- decomposition of Si3H8* to SiH3SiHSiH3* + H* over silicon-terminated C54 TiSi2(111) with additional preadsorbed silicon (8.8 atoms/nm²), A = 1.36 nm²: rev-vdW-DF2 r(Si···H) of the scissile bond in the transition structure 1.66 Å, modulus of the imaginary harmonic frequency of the transition structure on a rigid slab 163 cm-1, net Bader charge of the adsorbate at the transition state -0.13 e, ZPE correction to the forward barrier -0.08 eV